Computed values

r2SCAN gives orthorhombic InScSrO4 (Pmc2_1, #26) a static dielectric constant ε0 in the Fröhlich polaron model of 16.2 and a saturated drift velocity estimated from the textbook formula of 1.32 10⁵ m/s.